Q: What does r2SCAN give for a near-interface Si dangling bond (back bonds to two Si, one O) with S added, HfO2/SiO2 on Si(001) (0.5 Å deep in Si, interface 4, bottom Si(001)/SiO2 interface) (remark: one site in one model; a lower structure may be missing; the passivant also bonds to other atoms; its rebonding leaves an atom further out short of a bond; its depth differs with its charge; the same calculation in HSE06 missed its lab check)?
A: The energy of the 0/-1 charge transition level above the valence-band maximum of silicon is 0.08 eV.

Task: estimate the TASK result for interstitial Si near the interface of SiO2 on Si(001) (model 3) (4.2 Å into the amorphous SiO2 from interface 1, bonded to 4 O at charge +2, bonded to 3 O + 1 Si at charge 0) (remark: one site in one model; one charge is only metastable; the defect moves or rebonds away from this site; the same calculation in HSE06 missed its lab check).
Answer: energy of the +2/+1 charge transition level above the valence-band maximum of silicon -1.77 eV and energy of the +1/0 charge transition level above the valence-band maximum of silicon -0.19 eV